Compound	System	Functional	Remark	lg θ<sub>eq</sub> for molecular adsorption at 400 °C, with no reactions considered
a-SiO<sub>2</sub> slab with 4.1 surface OH per nm²	MoO2Cl2 adsorbed on a full inhibitor layer of aniline (bound by aniline + OH* → C6H6N* + H2O; 3.4 per nm²), 1.45 nm² cell, gas at 10 Pa	transition-state theory on HSE06-D3(BJ)//r²SCAN+rVV10	not checked against measurements; one patch of a glass that a learned potential made; the slab has a lower form; with estimated vibrations	-8.2